DFT results

PbSnZnSe3 (I4mm), 1 GPa / GGA-PBEsol / calculated band-gap energy 0.00 eV